Calculated properties

r2SCAN predicts that Li1 Nb7 O12 in P21/c has a shortest Li–O bond length of 1.85 Å and a shortest Nb–O bond length of 1.92 Å. r2SCAN+rVV10 gives K3 S6 Tm1 Y2 in C2/m a shortest Tm–S bond length of 2.72 Å, a shortest Y–S bond length of 2.75 Å and a shortest K–S bond length of 3.15 Å. r2SCAN predicts that Ni2PtSi in P4/mmm has a distance between nearest nickel atoms of 2.55 Å and a shortest Pt–Si bond length of 2.55 Å. r2SCAN predicts that Cd1 O4 Ti1 Zn1 in Cmcm has a shortest Ti–O bond length of 1.81 Å, a shortest Zn–O bond length of 1.91 Å and a shortest Cd–O bond length of 2.29 Å. r2SCAN predicts that HfTi2Ni2Pd2As4 in Pm has a shortest Ni–As bond length of 2.34 Å, a shortest Pd–As bond length of 2.44 Å, a shortest Hf–As bond length of 2.58 Å and a shortest Ti–As bond length of 2.59 Å. r2SCAN gives Pt3 Rh3 Zn2 in Pmmm a distance between nearest platinum atoms of 2.70 Å, a shortest Rh–Pt bond length of 2.70 Å and a shortest Rh–Zn bond length of 2.70 Å. r2SCAN+rVV10 predicts that C10H11BrClNO3 in P21 has a shortest H–O bond length of 0.98 Å, a shortest C–H bond length of 1.08 Å, a shortest C–N bond length of 1.32 Å, a distance between nearest carbon atoms of 1.39 Å, a shortest C–O bond length of 1.42 Å and a shortest C–Cl bond length of 1.74 Å. r2SCAN+rVV10 gives C14H16N2O2 in C2/c a shortest H–N bond length of 1.01 Å, a shortest C–H bond length of 1.08 Å, a shortest C–O bond length of 1.37 Å and a shortest C–N bond length of 1.39 Å. r2SCAN gives Mn1 P1 Sc1 in Pnma a shortest Mn–P bond length of 2.45 Å and a shortest Sc–P bond length of 2.69 Å. r2SCAN predicts that Ba2Au3GaSn4 in P-4m2 has a shortest Au–Sn bond length of 2.74 Å, a shortest Ga–Sn bond length of 2.81 Å and a shortest Ba–Sn bond length of 3.66 Å. r2SCAN predicts that Ba5 Mg19 Si12 in P-62m has a shortest Mg–Si bond length of 2.59 Å and a shortest Ba–Si bond length of 3.45 Å. r2SCAN predicts that Ti2Pd2Cu2GaAl in P-4m2 has a shortest Pd–Al bond length of 2.63 Å, a shortest Ti–Pd bond length of 2.63 Å, a shortest Ti–Cu bond length of 2.64 Å and a shortest Cu–Ga bond length of 2.65 Å. r2SCAN gives In5 La1 Pt1 in P4/mmm a shortest Pt–In bond length of 2.81 Å, a distance between nearest indium atoms of 2.99 Å and a shortest La–In bond length of 3.32 Å. r2SCAN predicts that Al1 Au2 Ba2 in C2/m has a shortest Au–Al bond length of 2.56 Å and a shortest Ba–Au bond length of 3.32 Å. r2SCAN+rVV10 predicts that KRe4O8F13 in C2 has a shortest Re–O bond length of 1.67 Å, a shortest Re–F bond length of 1.83 Å and a shortest K–F bond length of 2.70 Å. r2SCAN predicts that Cu1 Pd6 Se2 in Fmmm has a shortest Pd–Se bond length of 2.51 Å and a shortest Pd–Cu bond length of 2.60 Å. r2SCAN predicts that Hf8Rh2O in C2/m has a shortest Hf–O bond length of 2.29 Å and a shortest Hf–Rh bond length of 2.62 Å. r2SCAN+rVV10 gives C12H13CuN3O8 in P-1 a shortest H–O bond length of 0.98 Å, a shortest N–H bond length of 1.02 Å, a shortest H–C bond length of 1.08 Å, a shortest N–O bond length of 1.23 Å, a shortest C–O bond length of 1.24 Å and a shortest N–C bond length of 1.34 Å. r2SCAN gives Ga3 Ge1 La2 Ni4 in P-4m2 a shortest Ni–Ga bond length of 2.41 Å, a shortest Ni–Ge bond length of 2.44 Å and a shortest La–Ni bond length of 3.19 Å. r2SCAN gives ZrAgSi in P-6m2 a shortest Ag–Si bond length of 2.50 Å and a shortest Zr–Ag bond length of 2.98 Å. r2SCAN+rVV10 gives At6 Ga2 Pb1 in R3 a distance between nearest gallium atoms of 2.40 Å, a shortest Ga–At bond length of 2.71 Å and a shortest Pb–At bond length of 3.33 Å. r2SCAN gives YbBiO2I in P21/m a shortest Bi–O bond length of 2.15 Å, a shortest Yb–O bond length of 2.31 Å and a shortest Yb–I bond length of 3.27 Å. r2SCAN gives Ca2ScZn3 in Cmmm a shortest Sc–Zn bond length of 2.83 Å and a shortest Ca–Zn bond length of 2.96 Å. r2SCAN predicts that Cr1 O6 Po1 Y1 in P-31c has a shortest Cr–O bond length of 1.95 Å, a shortest Po–O bond length of 2.08 Å and a shortest Y–O bond length of 2.30 Å.